Computed values

* (11-20) wurtzite cuprous chloride surface (P63mc, No. 186), 9.3 Å film: PET-OMat-S (machine-learned potential) surface energy σ 0.00 J/m^2
* (100) alpha-cristobalite-like carbon dioxide surface (P41212, No. 92), 8.1 Å film: r²SCAN surface energy σ 0.22 J/m^2
* (100) ordered Sn0.5Ge0.5O2 surface (I-4m2, No. 119), 7.8 Å film: PBEsol (remark: doubtful: it includes the strain energy of another functional's geometry) surface energy σ 0.82 J/m^2
* (001) Hf3CN2 surface (Immm, No. 71), 14.5 Å film: r²SCAN surface energy σ 2.70 J/m^2
* L12 ZrIr3 (Pm-3m), (111) surface, 6.9 Å film: r²SCAN (remark: doubtful: it includes the strain energy of another functional's geometry) surface energy σ 2.60 J/m^2
* (10-10) Hf2CO surface (R-3m, No. 166), 4.7 Å film: PBE (remark: doubtful: it includes the strain energy of another functional's geometry) surface energy σ 2.29 J/m^2
* (11-20) alpha-thallium metal surface, 6.9 Å film: PBEsol surface energy σ 0.41 J/m^2; vs experimental value: Tl (phase not stated): mean surface energy = 0.56 J/m² (553 K)
* (100) GaB2N3 surface (Imm2, No. 44), 5.4 Å film: r²SCAN surface energy σ 1.66 J/m^2
* (010) TiGeSi surface (Fdd2, No. 43), 6.5 Å film: PBEsol surface energy σ 1.96 J/m^2
* (100) PtPd surface (C2/m, No. 12), 9.1 Å film: PBEsol (remark: doubtful: it includes the strain energy of another functional's geometry) surface energy σ 1.86 J/m^2
* (0001) C40 tantalum disilicide surface (P6422, No. 181), 4.4 Å film: PBEsol surface energy σ 2.41 J/m^2
* (11-20) ordered Ga0.5Al0.5P surface (P3m1, No. 156), 3.9 Å film: PW91 (remark: doubtful: it includes the strain energy of another functional's geometry) surface energy σ 0.66 J/m^2
* (001) Li2MnCoAs2 surface (P-4m2, No. 115), 12.4 Å film: MACE-MPA-0 (machine-learned potential) surface energy σ 0.32 J/m^2
* aluminium diboride (AlB2) (P6/mmm, No. 191), (11-20) surface, 9.0 Å film: PET-MAD-S 1.6 (machine-learned potential) surface energy σ 2.40 J/m^2
* (100) GeSiN2O surface (P21, No. 4), 9.6 Å film: PW91 (remark: doubtful: it includes the strain energy of another functional's geometry) surface energy σ 1.67 J/m^2
* (100) ordered In0.8Al0.2Sb surface (Imm2, No. 44), 9.1 Å film: PBE (remark: doubtful: it includes the strain energy of another functional's geometry) surface energy σ 0.40 J/m^2